gmelinite-type SiO₂ at 2.5 bar and 250 K, 10% CF₄/N₂ feed gas
functional: PBE-D4
selectivity coefficient: 7.15